{"formula": "reactant complex of the gas-phase oxidative addition Ru(acac)2(CO) + HI → RuH(acac)2I(CO)", "case": "singlet; acac: acetylacetonate", "xc": "ωB97X-D3(BJ)", "distance between the I and H atoms whose bond is broken in the reaction [angstrom]": 1.61, "I-H MBO (bond broken on reaction)": 0.95, "distance between the Ru and I atoms that become bonded in the reaction [angstrom]": 2.65, "Mayer bond order of the Ru–I bond formed in the reaction": 0.61, "distance between the Ru and H atoms that become bonded in the reaction [angstrom]": 3.25, "Mayer bond order of the Ru–H bond formed in the reaction": 0.00}